First-principles data

Q: What does r²SCAN give for Mn4Ir2GaSi (space group P-4m2)?
A: The wavelength (dip in reflectance) is 560 nm and the reflectance (dip in reflectance) is 49 %.